Computed values

AlN(10-10) (clean surface), C atom (bonded to 3 H and C; C-C 1.53 Å; one of 3 alike) of intact adsorbed SiH3(NiPr2), surface coverage 1.08 nm⁻² by PBEsol ΔSCF on r²SCAN+rVV10 geometries (remark: not checked against measurements; at best metastable, as a reacted form is lower) → C 1s binding energy shift relative to C bonded to 3 H and C in gas-phase SiH3(NiPr2) 0.28 eV
monoclinic HfO2 (P21/c, monoclinic), C at the O position complexed with a Cu interstitial defect, charge -1, on the O site with 4 Hf at 2.14 to 2.25 Å, atom: C with 1 Cu at 1.92 Å and 4 Hf at 2.13 to 2.22 Å, part of the defect by r²SCAN ΔSCF (remark: such values missed their lab check) → C 1s BE shift referenced to the C_i defect with charge +4 -11.49 eV, initial-state contribution to the C 1s core-level shift relative to interstitial C in charge state +4 -10.01 eV, core-hole screening contribution to the C 1s binding-energy shift with respect to the carbon interstitial with charge +4 -1.48 eV
bare Mo(110), C atom (bonded to H and 2 C, and to 2 Mo of the surface; one of 3 alike) of intact adsorbed HfCp(NMe2)3, coverage 0.89 per nm² by r²SCAN ΔSCF on r²SCAN+rVV10 geometries (remark: not checked against measurements; partly dissociated, with a bond stretched by over 18%) → core-level C 1s binding-energy shift (relative to C bonded to H, 2 C and Hf in gaseous HfCp(NMe2)3, after adding the adsorbate-free surface's work function) -1.19 eV, initial-state part of the C 1s shift (relative to C bonded to H, 2 C and Hf in gaseous HfCp(NMe2)3, after adding the adsorbate-free surface's work function) 1.47 eV, final-state (screening) part of the C 1s shift (relative to C bonded to H, 2 C and Hf in gaseous HfCp(NMe2)3, after adding the adsorbate-free surface's work function) -2.66 eV
α-cristobalite SiO2(101) with 4.9 single silanols per nm², C atom (bonded to 3 C and Sr; one of 10 alike) of intact adsorbed Sr(C5Me5)2, coverage 0.61 per nm² by PBEsol ΔSCF on r²SCAN+rVV10 geometries (remark: not checked against measurements; at best metastable, as a reacted form is lower) → core-level C 1s binding-energy shift (relative to C bonded to 3 C and Sr in gaseous Sr(C5Me5)2) -0.69 eV
amorphous Si3N4 surface with F and NH densities of 4.3 and 4.3 nm⁻², respectively, C atom (bonded to 3 H and N; one of 2 alike) of intact adsorbed HNMe2, surface coverage 0.86 nm⁻² by PBEsol ΔSCF on r²SCAN+rVV10 geometries (remark: not checked against measurements; one small patch, and a learned potential made the glass; the surface is metastable, as it has a lower form) → C 1s binding energy shift with respect to C bonded to 3 H and N in gas-phase dimethylamine 0.04 eV
HfZrO4 (Pc, monoclinic), C at the O position complexed with Ga at the Hf position, polar orthorhombic phase, Hf and Zr in alternate (001) planes, charge +3, on the O site with 2 Zr at 2.04 to 2.16 Å and 1 Hf at 2.13 Å, atom: C with 3 O at 1.41 to 1.44 Å, 1 Ga at 1.94 Å, 1 Hf at 2.82 Å and 1 Zr at 2.84 Å, part of the defect by HSE06 ΔSCF on r²SCAN geometries (remark: such values missed their lab check) → C 1s core-level binding energy shift relative to substitutional C on the O site in charge state -2 8.89 eV
bare Ta(110) slab, C atom (in C3H9Si; bonded to 3 H and Si, and to Ta of the surface; one of 2 alike) of the adsorbed product of the step SiHMe3 → SiMe3* + H*, surface coverage 0.81 nm⁻² by RPBE ΔSCF on r²SCAN+rVV10 geometries (remark: not checked against measurements; the product may have lower forms) → core-level C 1s binding-energy shift (relative to C bonded to 3 H and Si in gaseous SiHMe3, after adding the adsorbate-free surface's work function) -1.30 eV
hydroxylated (1-102) surface of α-Al2O3 with OH coverages of 4.1 nm⁻² (terminal) and 4.1 nm⁻² (bridging), C atom (bonded to 3 H and C) of intact adsorbed acetic acid, surface coverage 0.82 nm⁻² by r²SCAN ΔSCF on r²SCAN+rVV10 geometries (remark: not checked against measurements; a bond of the surface opens) → C 1s binding energy shift relative to C bonded to 3 H and C in gas-phase AcOH -1.54 eV, initial-state contribution to the C 1s core-level shift relative to C bonded to 3 H and C in gas-phase AcOH -0.29 eV, final-state contribution to the C 1s core-level shift relative to C bonded to 3 H and C in gas-phase AcOH -1.25 eV